Simulation summary

When Ba2SrNa (F-43m) (on the lattice of Ba2SrCa) is calculated with DFT-HSE06 (remark: doubtful), the mean Fermi velocity is 3.141 10⁵ m/s.
When MnFe2Si (Fm-3m) (+1.6% biaxial strain in the (110) plane, other dimensions held) is calculated with DFT-PBEsol, the mean distance to the nearest neighbour is 2.402 Å, the shortest distance from Mn to its first shell of neighbours is 2.405 Å and the longest distance from Mn to its first shell of neighbours is 2.426 Å.
We ran RPA@PBEsol on Ba2Rh (Fm-3m) (remark: doubtful: it includes the strain energy of another functional's geometry) and found that its formation energy is -0.10 eV/atom.
When MnCo2Sn3 (Cmmm) (-1% biaxial strain in the (100) plane) is calculated with DFT-PBEsol, the lowest optical phonon at the zone centre (negative if imaginary) is 86.29 cm⁻¹.
When Mg2HgZnS4 (P3m1) (at 1 GPa) is calculated with DFT (LDA), the volume is 21.7 Å³/atom.
We ran DFT-PBEsol on WPd3 (I4/mmm) (on the lattice of NbPd3) and found that its density of states within about 0.2 eV of the Fermi level is 0.689 states/eV per atom and its mean Fermi velocity is 3.749 10⁵ m/s.
We ran PET-OMat-S (machine-learned potential) on NiSnO3 (R-3) (-1.5% uniaxial strain along [11-20]) and found that its volume is 11.5 Å³/atom.
When SrMgSe4 (I222) is calculated with AFQMC, the cohesive energy is 3.483 eV/atom.
When AlSiP (P3m1) (-3% uniaxial strain along [0001]) is calculated with PBEsol on HSE06 bands + SOC (remark: doubtful), the hole mobility at 300 K (mean over directions) is 463.8 cm²/(V s), the hole mobility at 300 K (along the stress) is 1041 cm²/(V s) and the hole mobility at 300 K (across the stress, on average) is 175.3 cm²/(V s).
We ran DFT (LDA) on LiCu3 (R-3m) and found that its volume is 10.9 Å³/atom.
When Mg2CdHgSe4 (I-4) is calculated with DFT-r2SCAN, the volume is 27.7 Å³/atom.
When In6Sb2Se3S (Amm2) is calculated with PET-OMAD-S (machine-learned potential), the formation energy is -0.32 eV/atom.